DFT results

DFT (r2SCAN) gives PtRhNb6 (space group #200) a closest Nb–Nb contact distance of 2.57 Å, a dNN(Nb–Rh) of 2.88 Å and a dNN(Nb–Pt) of 2.89 Å.

r2SCAN+U gives MnMg2BiO6 (space group #146) a dNN(Mn–O) of 1.91 Å, a dNN(Mg–O) of 2.01 Å and a dNN(Bi–O) of 2.17 Å.

DFT (r2SCAN) predicts that Ru6Nb5Sc (space group #10) has a dNN(Nb–Ru) of 2.68 Å and a dNN(Sc–Ru) of 2.68 Å.

DFT (r2SCAN) gives Co4ZnMgS8 (space group #216) a dNN(Co–S) of 2.26 Å, a dNN(Zn–S) of 2.34 Å and a dNN(Mg–S) of 2.38 Å.